First-principles data

Zn2GaMg (space group No. 51)
functional: MS-PBEl
electronic density of states near the Fermi level (within about 0.2 eV): 0.302 states/eV per atom